At the HSE06 level, Sr2Ca2SnPb3Te8 (C2/m) shows a mean Sn–neighbor distance (6 nearest neighbors) of 3.209 Å and a mean Pb–neighbor distance (6 nearest neighbors) of 3.278 Å.

At the HSE06 level, Hf3SnO8 (P2) shows a mean Sn–neighbor distance (6 nearest neighbors) of 2.071 Å and a mean Hf–neighbor distance (6 nearest neighbors) of 2.083 Å.